DFT results

Task: estimate the DFT (r2SCAN) result for Ni4GeSi(101) surface (space group P21/m, monoclinic) (spin polarization neglected).
Answer: work function 4.93 eV

Q: What does the study of a defect (r2SCAN+rVV10, against HSE06's band edges) give for H_i in ottemannite Sn2S3?
A: The defect's formation energy in mid-gap, under the growth that favours it is 1.07 eV.

Q: What does DFT (r2SCAN) give for β-Li3N?
A: The shear modulus is 50 GPa and the Young's modulus is 122 GPa.

Task: estimate the r2SCAN+rVV10 result for the (230) surface of LiAl5Sb4Te2 (space group C2) (remark: may be polar).
Answer: surface energy 0.68 J/m2